- ordered Cd<sub>0.5</sub>Mg<sub>0.5</sub> (space group P-6m2, #187): PBE D<sub>calc</sub> 5.125 g/cm^3, mean NN distance 3.046 angstrom, cell parameter a 3.271 angstrom, unit-cell edge length c 4.781 angstrom, average distance from the Mg site to its 12 nearest neighbors 3.159 angstrom
- ordered In<sub>0.5</sub>Ga<sub>0.5</sub>N (space group P3m1, #156), +2.4% uniaxial strain along [1-100]: PBE strain-induced change in total energy 4.480 meV atom⁻¹, uniaxial tensile stress (negative in compression) 4.417 GPa